First-principles data

r2SCAN meta-GGA run on a-In–Ga–Zn–O with cation ratio In:Ga:Zn = 2:1:1, In atom (neighbours O at 2.08, 2.10, 2.12 and 2.38 Å; nearest metal Ga at 3.13 Å; 1.92 Å from the defect) with the most spin in its sphere at an O vacancy with one H 2.3 Å away (charge 0; as H on metal; the missing O was bonded to 4 In; the metals nearest to the vacant site are In at 1.9 Å, In at 2.3 Å, In at 2.6 Å, In at 2.8 Å and In at 3.5 Å) (remark: not checked against measurements; a learned potential made the glass; this method's Ga and In couplings were 30 to 70% too small in two measured radicals; the isotropic part lacks core polarization; this form is never the stable one in HSE06) finished: a_iso(¹¹⁵In) = 3258 MHz, smallest-magnitude eigenvalue of the In-115 hyperfine matrix = 3170 MHz, middle eigenvalue of the In-115 hyperfine matrix (ordered by magnitude) = 3173 MHz, ¹¹⁵In A-tensor principal value (largest by absolute value) = 3431 MHz
HSE06 on r2SCAN geometries run on amorphous In-Ga-Zn oxide (In:Ga:Zn = 4:2:3), In atom (neighbours O at 2.11, 2.12, 2.13, 2.18, 2.19 and 2.36 Å; nearest metal Zn at 3.12 Å; 7.28 Å from the defect) at an O vacancy holding one H (charge 0; as H on metal; the missing O was bonded to 1 In, 1 Ga and 1 Zn; nearest metals Ga at 2.1 Å, Zn at 2.2 Å, In at 2.5 Å, Zn at 3.0 Å and Zn at 3.5 Å) (remark: not checked against measurements; a learned potential made the glass; it may ionize in a larger cell; this method's Ga and In couplings were 30 to 70% too small in two measured radicals; the isotropic part lacks core polarization; this form is never the stable one in HSE06) finished: a_iso(¹¹⁵In) = 53.7 MHz, smallest-magnitude eigenvalue of the In-115 hyperfine matrix = 52.4 MHz, middle eigenvalue of the In-115 hyperfine matrix (ordered by magnitude) = 52.5 MHz, ¹¹⁵In A-tensor principal value (largest by absolute value) = 56.1 MHz
LAK on r2SCAN geometries run on amorphous In-Ga-Zn oxide (In:Ga:Zn = 1:4:1), In atom (neighbours O at 2.12, 2.13, 2.18, 2.19, 2.25 and 2.43 Å; nearest metal Ga at 3.33 Å; 4.85 Å from the defect) at an O vacancy holding one H (charge 0; as H on metal; the missing O was bonded to 3 Ga and 1 Zn; nearest metals Ga at 1.7 Å, Ga at 1.9 Å, Ga at 2.5 Å, Zn at 2.7 Å and Ga at 3.6 Å) (remark: not checked against measurements; a learned potential made the glass; it may ionize in a larger cell; the isotropic part lacks core polarization; this form is never the stable one in HSE06) finished: a_iso(¹¹⁵In) = 217 MHz, smallest-magnitude eigenvalue of the In-115 hyperfine matrix = 213 MHz, middle eigenvalue of the In-115 hyperfine matrix (ordered by magnitude) = 213 MHz, ¹¹⁵In A-tensor principal value (largest by absolute value) = 226 MHz
r2SCAN meta-GGA run on low-density a-InGaZnO4 model with ρ = 5.24 g·cm⁻³, In atom (neighbours O at 2.07, 2.08 and 2.15 Å; nearest metal Ga at 2.93 Å; 1.99 Å from the defect) with the most spin in its sphere at an O vacancy with one H 2.5 Å away (charge 0; as H on metal; the missing O was bonded to 1 In, 1 Ga and 1 Zn; the metals nearest to the vacant site are In at 2.0 Å, Zn at 2.2 Å, In at 2.6 Å, Ga at 3.1 Å and Zn at 3.1 Å) (remark: not checked against measurements; a learned potential made the glass; this method's Ga and In couplings were 30 to 70% too small in two measured radicals; the isotropic part lacks core polarization; this form is never the stable one in HSE06) finished: a_iso(¹¹⁵In) = 4131 MHz, smallest-magnitude eigenvalue of the In-115 hyperfine matrix = 4012 MHz, middle eigenvalue of the In-115 hyperfine matrix (ordered by magnitude) = 4013 MHz, ¹¹⁵In A-tensor principal value (largest by absolute value) = 4368 MHz